Calculated properties

Compound	Space group	System	Theory	Remark	Result
CuKTe(11-20)	P6_3/mmc, hexagonal	8.8 Å film	HSE06	-	calculated band gap 2.5 eV
ilmenite-type zinc metagermanate	-	nickel-on-germanium substitution, 1 in 8	HSE06	-	calculated widest gap near the Fermi level 3.484 eV; calculated gap between filled and empty levels 3.484 eV
FeV3Hf2	P6_3/mmc, hexagonal	-	PET-OMat-S (machine-learned potential)	-	lowest optical phonon at the zone centre (negative if imaginary) 73.88 cm⁻¹
MoTi4N4	I4/m, tetragonal	-	PBEsol	-	bulk modulus 277 GPa
TaZrSr2O6	P-1, triclinic	neutral oxygen-site vacancy (site 1 of 3), 30-atom cell	PBEsol	-	density of states within about 0.4 eV of the Fermi level 0.280 states/eV per atom
PtScY	P-62m, hexagonal	-	SCAN+rVV10	doubtful: it includes the strain energy of another functional's geometry	energy of formation -1.2 eV per atom
Ni8Ti(100)	I4/mmm, tetragonal	11.1 Å film	r2SCAN	-	net moment 0.5 μB per atom
PtPd3Se8	C2/m	sheet, 2 layers	r2SCAN+D3(BJ)	-	cleavage energy 0.6 J/m²
Ir3Ca5O12	P-62m, hexagonal	-	BLYP	-	density of states within about 0.4 eV of the Fermi level 0.543 states/eV per atom
Ga3BP4	P-4m2, tetragonal	mercury-on-gallium substitution (site 2 of 2), 1 in 12	PBEsol+U	doubtful	net spin moment of the cell 0.003 μB; largest spin moment on one atom 0.000 μB
K2TeI4	I4/mmm	neutral I vacancy, 28-atom cell	LDA	-	calculated gap between filled and empty levels 0.321 eV
Zr3YC2S2	P3m1, trigonal	-	PET-MAD-S 1.6 (machine-learned potential)	-	lowest optical phonon at the zone centre (negative if imaginary) 89.38 cm⁻¹
ScY4As5(100)	I4/m, tetragonal	9.0 Å film	r2SCAN	-	mean distance to the nearest neighbour 2.759 Å; distance between the film's outermost nuclei 8.461 Å; shortest distance between two atoms 2.612 Å
Ga2Ti6C	Fm-3m, cubic	-	AM05	doubtful: it includes the strain energy of another functional's geometry	energy of formation -0.5 eV per atom
Pd4LaGe2	P4_2/mnm, tetragonal	aluminum-on-germanium substitution, 1 in 8	HISS	-	density of states within about 0.4 eV of the Fermi level 0.403 states/eV per atom
PtCu4	I4/m	-	PBEsol	-	volume 12 Å³ per atom
InAu5Y4(110)	P4/mmm, tetragonal	10.0 Å film	r2SCAN	-	work function 3.4 eV
YMoO3	Pnma	(001) surface, 10.4 Å film	PBEsol	not the ground state; doubtful: two programs disagree under PBEsol	density of states within about 0.2 eV of the Fermi level 0.264 states/eV per atom; largest spin moment on one atom 0.931 μB
InNbTaC(11-20)	P-6m2, hexagonal	7.9 Å film	PBEsol	-	density of states within about 0.2 eV of the Fermi level 0.725 states/eV per atom
Ag7Zn2Ga2	Imm2	-	r2SCAN	-	density of states within about 0.4 eV of the Fermi level 0.244 states/eV per atom
Sn2Si3C2Ge3	I-4m2, tetragonal	-	PBEsol	without LO-TO splitting	top optical phonon 570 cm⁻¹
In4NP2As	Pm	-	r2SCAN	-	calculated gap between filled and empty levels 0.000 eV
Sn4RhLa2	Amm2, orthorhombic	-	r2SCAN	-	volume 27 Å³ per atom
Ru2MoZr3Si3	Cm, monoclinic	-	HSEsol	-	density of states within about 0.4 eV of the Fermi level 0.223 states/eV per atom